First-principles data

PBEsol predicts that CdSnSi<sub>2</sub>O<sub>6</sub> (C2/c) has a formation energy of -2.2 eV/atom. PBEsol+D3(BJ) gives a neutral N monovacancy (next to 1 Al and 3 Ga) in GaAlN<sub>2</sub> (P3m1) (32-site supercell, all Δμ = 0 relative to the elemental phases) (remark: doubtful: it includes the strain energy of another functional's geometry) a formation energy of 3.9 eV.